Calculated properties

formula  space group  system  theory  remark  result
ruthenium aluminide  #221  K diffusion by exchange with a vacancy, substitutional on the Ru site, paired with V_Ru  PBEsol on r2SCAN geometries  not checked against measurements; an upper bound; activation energies built on it missed their lab check  migration barrier (in all three dimensions) 2.58 eV; top of the highest hop in which the guest moves (above the lowest guest-vacancy pair) 0.46 eV
diffusion of the F interstitial or interstitialcy along the (10-12) twin boundary in WC-type TaN  -  -  PBEsol  not checked against measurements  migration barrier (along [1-210]) 1.70 eV
Ni2Al3  P-3m1  V migration by the vacancy mechanism, on Al's site, paired with a vacancy of Al  RPBE on r2SCAN geometries  not checked against measurements; an upper bound; activation energies built on it missed their lab check  migration barrier (within the (001) plane) 0.61 eV; upper bound on the migration barrier (in all three dimensions) 0.89 eV; top of the highest hop in which the guest moves (above the lowest guest-vacancy pair) 0.59 eV
hafnium  #194  migration of the Rh interstitial  RPBE on r2SCAN geometries  not checked against measurements; activation energies built on it missed their lab check  migration barrier (along [010]) 0.17 eV; migration barrier (within the (001) plane) 0.17 eV; migration barrier (in all three dimensions) 0.24 eV
Nb4N3  #139  Mo diffusion by exchange with a vacancy, substitutional on the Nb site, paired with V_Nb  r2SCAN  not checked against measurements; activation energies built on it missed their lab check  migration barrier (within the (001) plane) 3.55 eV; upper bound on the migration barrier (in all three dimensions) 4.49 eV; top of the highest hop in which the guest moves (above the lowest guest-vacancy pair) 3.22 eV